Calculated properties

Task: estimate the HSE06, on the structure from r²SCAN+rVV10 result for Tl3VS4 (I-43m).
Answer: high-frequency dielectric constant (HSE06) 7.13

Q: What does HSE06, on the structure from r²SCAN+U give for cubic CoF6Rb2 (No. 225)?
A: The high-frequency dielectric constant (HSE06) is 2.19.

Q: What does HSE06, on the structure from HSEsol give for AgBS2 (I-42d)?
A: The high-frequency dielectric constant (HSE06) is 6.61.

Q: What does HSE06, on the structure from r²SCAN give for monoclinic lithium boron nitride (No. 12)?
A: The high-frequency dielectric constant (HSE06) is 3.57.

Q: What does HSE06, on the structure from HSEsol give for chalcopyrite CuBSe2 (I-42d)?
A: The high-frequency dielectric constant (HSE06) is 7.80.

Task: estimate the HSE06, on the structure from r²SCAN+rVV10 result for rhombohedral sodium yttrium sulfide (No. 166).
Answer: high-frequency dielectric constant (HSE06) 4.63

Q: What does HSE06, on the structure from HSEsol give for wurtzite magnesium telluride (No. 186)?
A: The high-frequency dielectric constant (HSE06) is 4.99.

Q: What does HSE06, on the structure from r²SCAN+rVV10 give for NaBeAs (P4/nmm)?
A: The high-frequency dielectric constant (HSE06) is 7.32.

Q: What does HSE06, on the structure from r²SCAN give for cubic AgF6KPd (No. 216)?
A: The high-frequency dielectric constant (HSE06) is 2.58.

Task: estimate the HSE06, on the structure from r²SCAN result for tetragonal Be2N2Zn (No. 119).
Answer: high-frequency dielectric constant (HSE06) 4.82

Task: estimate the HSE06, on the structure from r²SCAN result for trigonal magnesium nitride chloride (No. 156).
Answer: high-frequency dielectric constant (HSE06) 4.03

Task: estimate the HSE06, on the structure from r²SCAN result for rhombohedral Cl2Li5N (No. 166).
Answer: high-frequency dielectric constant (HSE06) 3.31